Calculated properties

Al(Me-amd)(CH3)2 on the Al-terminated NiAl(100) slab, Me-amd: N,N'-dimethylacetamidinate by rev-vdW-DF2 (remark: some starts fell apart, so it may be short-lived) -> C–C bond length in the adsorbate 1.53 Å